First-principles data

According to HSE06 ΔSCF, a Zr atom (bonded to 7 O at 2.06 to 2.45 Å; 2.1 Å from the defect's centre; 0.5 Å into the amorphous ZrO2 from the interface) at an O vacancy (charge +2; 0.6 Å into the amorphous ZrO2 from the interface) in a stack of amorphous ZrO2 on amorphous Al2O3 (remark: atoms' shifts narrowly missed their lab check; one small model of the interface; includes a wider rearrangement of the stack) has a defect-induced shift in the Zr 3d binding energy of the same atom of 0.86 eV.
According to harmonic transition-state theory on RPBE//rev-vdW-DF2, the formation of C2H4* and H* from C2H5* on the Mo/N-terminated β-Mo2N(001) slab has a base-10 logarithm of the forward reaction rate constant in s⁻¹ at 200 °C of 7.9, a base-10 logarithm of the forward reaction rate constant in s⁻¹ at 300 °C of 8.8, a base-10 logarithm of the forward reaction rate constant in s⁻¹ at 400 °C of 9.4 and a log10 of the reverse rate coefficient in s⁻¹ per surface site at 300 °C, for unit coverages of the reacting species of 7.3.
At the r2SCAN meta-GGA level, an In atom (bonded to 6 O; 3.89 Å from the defect) at an O vacancy holding two H (charge +2; as one H on metal and a hydroxyl; the missing O was bonded to 3 In and 1 Zn; nearest metals In at 1.9 Å, In at 2.3 Å, Zn at 2.6 Å, In at 2.8 Å and In at 3.4 Å) in amorphous 10:1:1 indium-gallium-zinc oxide (remark: such values missed their lab check, which had only other elements; a learned potential made the glass) shows a ¹¹⁵In C_Q of -197 MHz and a quadrupolar asymmetry parameter η_Q of 0.10.
At the HSE06-D3(BJ)//r2SCAN+rVV10 level, the reaction Zr(hfac)* + 3 F* → ZrF3(hfac)(g) at the added Zr atom (originally bonded to 6 F) on β-ZrF4(100) with one added ZrF4 unit (1.54 nm² cell) (remark: not checked against measurements) shows an energy cost of releasing the etch product from the surface into the gas phase of 2.09 eV.
According to r2SCAN meta-GGA, an H atom (of a hydroxyl; nearest O at 0.982 and 1.92 Å; its O has Zn at 2.02 Å (which has 4 O), In at 2.09 Å (5 O)) at interstitial H (charge -1; as a hydroxyl; nearest metals Zn at 2.4 Å, In at 2.6 Å, In at 2.6 Å, In at 2.9 Å and Zn at 3.2 Å) in amorphous InGaZnO4 with a low mass density of 4.75 g cm⁻³ (remark: such values missed their lab check, which had only other elements; a learned potential made the glass; it may ionize in a larger cell; metals trap two of the electrons, and in HSE06 such forms are almost never as stable as charge +1) has a C_Q(²H) of 0.242 MHz and a quadrupolar asymmetry parameter η_Q of 0.04.
According to vdW-DF2, HBr adsorbed on Ru(0001), with a quarter layer of O in hcp hollows (2×2) (coverage 0.99 per nm², intact) (remark: not checked against measurements; at best metastable, as a reacted form is lower in r2SCAN+rVV10) has an electronic adsorption energy ΔE_ads, exothermic negative of -0.46 eV.
According to HSE06-D3//r2SCAN+rVV10, CF3COOH on a Si(100)-(2×1) slab whose dimers each hold one OH and one H, with all OH on the same side of the row (coverage 0.85 per nm², intact) (remark: not checked against measurements; at best metastable, as a reacted form is lower in r2SCAN+rVV10) has an electronic adsorption energy ΔE_ads, exothermic negative of -0.79 eV.
According to ωB97M-V//ωB97X-D3(BJ), the vapor-phase elimination of atomic F from SiFCl3 to give SiCl3 (remark: not checked against measurements) has a dissociation energy at 0 K of 6.63 eV.
According to r2SCAN on r2SCAN+rVV10 geometries, one Kr atom in a-SiO2 (normal density, bond-switching model) (at one cell's lowest site, centred 3.21 Å from the nearest atom of the undisturbed glass, closest contact Kr to O 3.26 Å) (remark: not checked against measurements; the glass is a bond-switching model) has an insertion energy (from the gas phase, negative when bound) of -0.04 eV.
At the HSE06 on r2SCAN+rVV10 geometries level, antipolar orthorhombic (Pbca) ZrO2 with Nb on 12.5% of the cation sites and compensating vacancies on 3.12% of the cation sites (stress-free, one quasi-random Zr27Nb4O64 cell) (remark: not checked against measurements) shows a highest occupied electronic level measured from that of the polar Pca2_1 structure, with energies lined up at the anions of -0.05 eV and a conduction-band-minimum shift from the polar Pca21 phase's value, anion-aligned of -0.06 eV.
According to optB88-vdW//r2SCAN+rVV10, the reaction Ru(chd)(CO)3 → Ru(chd)(CO)2* + CO (Ru(chd)(CO)3 = tricarbonyl(1,3-cyclohexadiene)ruthenium) on non-crystalline TiO2 with 4.1 surface OH groups per square nanometer (1.46 nm² cell) (remark: r2SCAN+rVV10 missed its lab check on barriers; a lower path may exist; one patch of a glass that a learned potential made) has an activation barrier from the adsorbed state of 1.73 eV and a transition-state level, with the zero of energy at the separated reactants of 0.62 eV.
At the PBE0-D3(BJ)/SMD//B3LYP-D4 level, H3O⁺-assisted cleavage of the Y–O bond by HF in water for the YF2(H2O)-OY(OH)2(H2O) cluster model of Y2O3 (3 further explicit waters, etchant at 1 mol/L, its parts already together, a path on which the metal first binds the new group) (remark: this method missed its lab check; the metal has fewer neighbors than in many solids, so may react far more easily than its film; the metal may hold too few waters; ωB97M-V's barriers on metals are below measured ones; forms with a further bridge, which can be much lower, were left out) shows a maximum Gibbs energy rise from the reactants or any minimum to a later transition state at 25 °C of 31.8 kJ/mol and a per-bond log10 TST rate (rate in s⁻¹) for 1 M preassociated etchant at T = 25 °C of 7.2.